First-principles data

HSE06 (partly with r²SCAN force constants) + T-matrix and Boltzmann transport gives Hf_C in β-SiC (q = +2, Hf relaxed off-site to a vacancy–interstitial-like geometry, no electron–phonon scattering, defect density 1e20 cm⁻³) (remark: the same calculation in r2SCAN missed its lab check on dopants that give free carriers; the defect's scattering is probably a little low; may not be converged in the phonon mesh; from a small supercell, whose images affect the defect strongly) a lattice thermal conductivity at 300 K (free paths limited by boundaries to 20 nm) of 23.4 W/(m K), a lattice thermal conductivity at 300 K (free paths limited by boundaries to 100 nm) of 40.3 W/(m K) and a lattice thermal conductivity at 300 K (free paths limited by boundaries to 1000 nm) of 55.2 W/(m K).
HSE06 (partly with r²SCAN force constants) + T-matrix and Boltzmann transport gives N on O's site in β-Ga2O3 (C2/m) (threefold (two tetrahedral Ga neighbors) O site, charge +1, N relaxed off the site, no free-carrier scattering, 1e20 defects/cm³, averaged over directions) (remark: the same calculation in r2SCAN missed its lab check on dopants that give free carriers) a lattice thermal conductivity at 300 K (with only the defect's mass change) of 16.2 W/(m K).
r²SCAN + T-matrix and Boltzmann transport predicts that the Si vacancy in zinc-blende GeSi (F-43m, cubic) (modeled as ordered, charge state q = +2, no phonon scattering by electrons or holes) (remark: this method missed its lab check on dopants that give free carriers; the change in the bonds probably reaches beyond the atoms calculated; rough, as it's largely extrapolated to long waves; the real, disordered material conducts heat much less well; a lower structure may have been missed; this charge state may not be the stable one; rough, as an atom is too loosely held to be harmonic; sensitive to a small gap between the defect's levels) has a lattice thermal conductivity at 300 K (1e21 defects/cm³) of 6.88 W/(m K).
PBEsol (partly with r²SCAN force constants) + T-matrix and Boltzmann transport gives Se_Ge in Ge (neutral charge state, defect density 1×10²⁰ cm⁻³) (remark: the same calculation in r2SCAN missed its lab check; rough, as its electronic state depends on the k-points; the host's gap nearly or wholly closes in this functional; the force constants are rough) a lattice thermal conductivity at 300 K (free paths limited by boundaries to 20 nm) of 5.98 W/(m K), a lattice thermal conductivity at 300 K (free paths limited by boundaries to 100 nm) of 11.1 W/(m K) and a lattice thermal conductivity at 300 K (free paths limited by boundaries to 1000 nm) of 18.3 W/(m K).
HSE06 (partly with r²SCAN force constants) + T-matrix and Boltzmann transport predicts that N_P in zinc-blende BP (neutral charge state, defect density 1×10²⁰ cm⁻³) (remark: the same calculation in r2SCAN missed its lab check) has a lattice thermal conductivity at 300 K (with only the defect's mass change) of 419 W/(m K) and a lattice thermal conductivity at 300 K (with only the defect's force-constant change) of 446 W/(m K).
HSE06 (partly with r²SCAN force constants) + T-matrix and Boltzmann transport predicts that vanadium on the In site in InP (charge q = 0, 2S = 2) (remark: the same calculation in r2SCAN missed its lab check; leaves out scattering by the defect's spin or reorientation) has a lattice thermal conductivity at 300 K (1e17 defects/cm³) of 71.6 W/(m K), a lattice thermal conductivity at 300 K (1e18 defects/cm³) of 70.6 W/(m K), a lattice thermal conductivity at 300 K (1e19 defects/cm³) of 63.3 W/(m K), a lattice thermal conductivity at 300 K (1e20 defects/cm³) of 37.3 W/(m K) and a lattice thermal conductivity at 300 K (1e21 defects/cm³) of 15.2 W/(m K).
PBEsol (partly with r²SCAN force constants) + T-matrix and Boltzmann transport predicts that F_i in InAs (q = -1, without phonon-carrier scattering) (remark: the same calculation in r2SCAN missed its lab check on dopants that give free carriers; the defect's scattering is probably a little low; the host's gap nearly or wholly closes in this functional) has a lattice thermal conductivity at 300 K (1e17 defects/cm³) of 20.8 W/(m K), a lattice thermal conductivity at 300 K (1e18 defects/cm³) of 20.7 W/(m K), a lattice thermal conductivity at 300 K (1e19 defects/cm³) of 19.7 W/(m K), a lattice thermal conductivity at 300 K (1e20 defects/cm³) of 14.9 W/(m K) and a lattice thermal conductivity at 300 K (1e21 defects/cm³) of 7.66 W/(m K).
r²SCAN + T-matrix and Boltzmann transport gives H_N in AlN (spin-1/2 defects of charge -1 at 1×10²⁰ cm⁻³, off-site H in a vacancy-interstitial-type geometry, free-carrier scattering omitted) (remark: this method missed its lab check on dopants that give free carriers; the defect's scattering is probably a little low; leaves out scattering by the defect's spin or reorientation; the change in the bonds probably reaches beyond the atoms calculated) a lattice thermal conductivity at 300 K (perpendicular to c) of 105 W/(m K) and a lattice thermal conductivity at 300 K (along c) of 104 W/(m K).
PBEsol (partly with r²SCAN force constants) + T-matrix and Boltzmann transport predicts that Mg_Be in wurtzite BeO (direction-averaged, q = -2, n_def = 1e20 cm⁻³, carrier-phonon scattering not included) (remark: the same calculation in r2SCAN missed its lab check on dopants that give free carriers; the defect's scattering is probably a little low) has a lattice thermal conductivity at 300 K (free paths limited by boundaries to 20 nm) of 34.0 W/(m K), a lattice thermal conductivity at 300 K (free paths limited by boundaries to 100 nm) of 57.7 W/(m K) and a lattice thermal conductivity at 300 K (free paths limited by boundaries to 1000 nm) of 76.8 W/(m K).
PBEsol (partly with r²SCAN force constants) + T-matrix and Boltzmann transport gives Bi_Si in Si (q = +1, defect density 1×10²⁰ cm⁻³, without phonon-carrier scattering) (remark: the same calculation in r2SCAN missed its lab check on dopants that give free carriers; from a small supercell, whose images affect the defect strongly) a lattice thermal conductivity at 300 K (free paths limited by boundaries to 20 nm) of 12.1 W/(m K), a lattice thermal conductivity at 300 K (free paths limited by boundaries to 100 nm) of 22.5 W/(m K) and a lattice thermal conductivity at 300 K (free paths limited by boundaries to 1000 nm) of 32.1 W/(m K).
r²SCAN + T-matrix and Boltzmann transport predicts that interstitial Fe in ZnInGaO4 (R3m) (ordered model, charge +3, 5 unpaired electrons, no free-carrier scattering, 1e20 defects/cm³, averaged over directions) (remark: this method missed its lab check on dopants that give free carriers; the defect's scattering is probably a little low; leaves out scattering by the defect's spin or reorientation; the real, disordered material conducts heat much less well) has a lattice thermal conductivity at 300 K (free paths limited by boundaries to 20 nm) of 4.19 W/(m K), a lattice thermal conductivity at 300 K (free paths limited by boundaries to 100 nm) of 6.46 W/(m K) and a lattice thermal conductivity at 300 K (free paths limited by boundaries to 1000 nm) of 10.7 W/(m K).
HSE06 (partly with r²SCAN force constants) + T-matrix and Boltzmann transport gives P_B in zinc-blende BAs (charge state +1, 1 unpaired electron, free-carrier scattering neglected) (remark: the same calculation in r2SCAN missed its lab check on dopants that give free carriers; leaves out scattering by the defect's spin or reorientation; rough, as its electronic state depends on the k-points) a lattice thermal conductivity at 300 K (1e17 defects/cm³) of 1590 W/(m K), a lattice thermal conductivity at 300 K (1e18 defects/cm³) of 1310 W/(m K), a lattice thermal conductivity at 300 K (1e19 defects/cm³) of 543 W/(m K) and a lattice thermal conductivity at 300 K (1e20 defects/cm³) of 121 W/(m K).
r²SCAN + T-matrix and Boltzmann transport predicts that Ge on Si's site in β-Si3N4 (P63/m) (neutral, averaged over directions) (remark: this method missed its lab check; this method makes the pure crystal's conductivity far too high) has a lattice thermal conductivity at 300 K (1e17 defects/cm³) of 205 W/(m K), a lattice thermal conductivity at 300 K (1e18 defects/cm³) of 202 W/(m K), a lattice thermal conductivity at 300 K (1e19 defects/cm³) of 179 W/(m K), a lattice thermal conductivity at 300 K (1e20 defects/cm³) of 107 W/(m K) and a lattice thermal conductivity at 300 K (1e21 defects/cm³) of 44.2 W/(m K).
HSE06 (partly with r²SCAN force constants) + T-matrix and Boltzmann transport gives Ca_C in diamond (C) (charge state -1, 1 unpaired electron, free-carrier scattering neglected, defect concentration 1 × 10²⁰ cm⁻³) (remark: the same calculation in r2SCAN missed its lab check on dopants that give free carriers; leaves out scattering by the defect's spin or reorientation; from a small supercell, whose images affect the defect strongly) a lattice thermal conductivity at 300 K (free paths limited by boundaries to 20 nm) of 61.1 W/(m K), a lattice thermal conductivity at 300 K (free paths limited by boundaries to 100 nm) of 157 W/(m K) and a lattice thermal conductivity at 300 K (free paths limited by boundaries to 1000 nm) of 281 W/(m K).
PBEsol (partly with r²SCAN force constants) + T-matrix and Boltzmann transport gives Zn on B's site in BN (F-43m) (charge -1, no free-carrier scattering, 1e20 defects/cm³) (remark: the same calculation in r2SCAN missed its lab check on dopants that give free carriers; the defect's scattering is probably a little low) a lattice thermal conductivity at 300 K (with only the defect's force-constant change) of 530 W/(m K).
r²SCAN + T-matrix and Boltzmann transport gives Ta_Al in alpha-Al2O3 (direction-averaged, q = +2, n_def = 1e20 cm⁻³, carrier-phonon scattering not included) (remark: this method missed its lab check on dopants that give free carriers; the defect's scattering is probably a little low; may not be converged in the phonon mesh) a lattice thermal conductivity at 300 K (with only the defect's force-constant change) of 33.0 W/(m K).